Computed values

1. MgCdZn4O6 (Pm), In substituting for Mg, 1 in 4: PBEsol substitution energy 2.7 eV
2. Cu4Zn2SiGeS4Te4 (Amm2): HSE06 calculated energy band gap 0.6 eV
3. MnGa12 (Im-3), Co substituting for Mn, 1 in 4: r2SCAN (remark: doubtful) lattice parameter a 7.587 Å, average nearest-neighbor distance at the 12-coordinate dopant site 2.711 Å, volumetric strain based on volume per atom -1.222 %
4. F₃O₄PSn₃ (P1), O-site H (1-fold site), 1 of 12 replaced: MACE-MPA-0 (machine-learned potential) substitution energy 3.2 eV
5. CrF₆Sr (R3̄m), (112̄0)-oriented surface, 3.6-Å-thick slab: PBEsol highest spin magnetic moment among all atomic sites 1.590 Bohr magnetons
6. ordered In₀.₅Al₀.₅S (P1̄): AM05 cell volume per atom 25 Å³ per atom
7. YSc2N3 (P-3m1): r2SCAN lattice parameter a 3.283 Å, c lattice constant 8.041 Å
8. M-fergusonite lutetium niobate: r2SCAN cell volume per atom 12 Å³ per atom
9. Cl₂I₂MgRb₂ (I4/mmm): r2SCAN lattice parameter a 5.138 Å, c lattice constant 18.10 Å
10. alpha-arsenic telluride, Te-site Cr (site 3 of 3), 1 of 18 replaced: rVV10 (remark: doubtful: the moment doesn't fit the electron count, so bands are partly filled on this k-mesh) net spin magnetic moment per cell 3.196 Bohr magnetons, highest spin magnetic moment among all atomic sites 3.140 Bohr magnetons
11. Sn4Si4CGe7 (Pm), neutral Sn vacancy (site 2 of 4), 32-atom cell: r2SCAN density of states within about 0.4 eV of the Fermi energy 0.207 states/eV per atom
12. FeB (Cmcm): PBEsol+DMFT largest long-lived d-shell local moment in the paramagnetic state 0.985 Bohr magnetons, max. instantaneous d moment 1.927 Bohr magnetons
13. Sc4InC2S (P-6m2), (11-20) surface, 8.4 Å film: HISS (remark: doubtful) density of states within about 0.2 eV of the Fermi energy 0.293 states/eV per atom
14. BiCoCuSn (P3m1): HSE06 density of states within about 0.4 eV of the Fermi energy 0.440 states/eV per atom
15. Ir₃RhSr₂ (R3̄m), Sr-site Na, 1 of 8 replaced: PBEsol lattice parameter a 5.333 Å, c lattice constant 13.40 Å, average nearest-neighbor distance at the 16-coordinate dopant site 3.112 Å, volumetric strain based on volume per atom -1.095 %
16. PbTe₂ (Pnnm), (001)-oriented surface, 4.7-Å-thick slab: SCAN (remark: doubtful: it includes the strain energy of another functional's geometry) γ_surf 0.2 J m⁻²
17. AsIn₇Sb₆ (R3m), neutral missing Sb atom (site 5 of 6), simulation box of 42 atoms: r2SCAN density of states within about 0.4 eV of the Fermi energy 0.121 states/eV per atom
18. Ag₃CdSc₈ (C2/m): r²SCAN-L (remark: doubtful: it includes the strain energy of another functional's geometry) enthalpy of mixing ΔH_mix from the I4/mmm end members Sc₂Cd and Sc₂Ag 8.062 meV per atom
19. α-cobalt (P6₃/mmc): r2SCAN lattice parameter a 2.467 Å, c lattice constant 4.016 Å [experimental value: a = 2.51, c = 4.07 Å (hcp)]
20. Cs2BeO2 (C2/m), (010) surface, 11.7 Å film: LDA (remark: doubtful: it includes the strain energy of another functional's geometry) γ_surf 0.2 J m⁻²
21. As₃Ga₂In₅P₄ (Cm): mBEEF calculated width of the largest electronic gap close to EF 0.269 eV, calculated energy of the lowest unoccupied state relative to the highest occupied state 0.269 eV
22. HfNbNiSi₂ (C2/m), neutral missing Hf atom, vs. pure elements, 30 atoms/cell: HSE06 (remark: doubtful: it includes the strain energy of another functional's geometry) energy of formation 3.8 eV
23. BeS₂Zn (Pna2₁), (100)-oriented surface, 12.4-Å-thick slab: r2SCAN E_vac − E_VBM 6.5 eV
24. yttrium nickelate (YNiO₃) (Pnma), (001)-oriented surface, 5.1-Å-thick slab: r²SCAN+rVV10 net magnetic moment μ 0.2 μB per atom